Computed values

| Crystal | Symmetry | Theory | Remark | Mixing energy relative to Ni$_{3}$Fe and Pt$_{3}$Fe in the Pm$\bar{3}$m structure [meV atom⁻¹] |
|---|---|---|---|---|
| tetragonal NiPt$_{2}$Fe intermetallic | P4/mmm | LDA | doubtful: it includes the strain energy of another functional's geometry | -33.76 |